the gas-phase reaction Zn(iPrCp)2 → Zn(iPrCp) + iPrCp
functional: PBE0-D3(BJ)
shortest Zn-C distance to the leaving ligand in the reactant: 1.980 Å
longest Zn-C distance to the leaving ligand in the reactant: 3.354 Å
total Wiberg-Mayer bond order to the leaving ligand: 0.67
relaxed force constant of the bond that breaks: 183 N/m
Bader charge on the leaving ligand in the reactant: -0.45 e
electronic dissociation energy to unrelaxed fragments: 301 kJ/mol